| compound | system | theory | r(Ti–N_leaving) [Å] | abs(ν_imag) [cm⁻¹] |
|---|---|---|---|---|
| fourth transition state in the aqueous cleavage of the Ti-N bond of Ti(OH)3-NHTi(OH)3 (a cluster model of the oxidised surface of a nitride of Ti) by HO2⁻ (keeping its O-O bond) | 3 further explicit waters, etchant at 1 mol/L, a path on which the metal first binds the new group; at this point: Ti-N breaks | B3LYP-D4/C-PCM | 2.980 | 85 |